Calculated properties

r2SCAN+U+rVV10 run on ZnInI4Br [R3] finished: enthalpy of formation = -0.60 eV atom⁻¹
DFT (PBE) run on Y-Mn-Ga compound YMnGa [P-62m, #189] finished: enthalpy of formation = -0.31 eV atom⁻¹
DFT (r2SCAN) run on Li2CuF4 [P2/c] finished: enthalpy of formation = -2.57 eV atom⁻¹
r2SCAN+rVV10 run on Nb4S2SiTe2 [I4/mmm, #139] finished: enthalpy of formation = -0.92 eV atom⁻¹